First-principles data

vdW-DF-cx predicts that cubic CN (F-43m) (remark: doubtful: it includes the strain energy of another functional's geometry) has an energy relative to the Pnnm phase of 1893 meV atom⁻¹.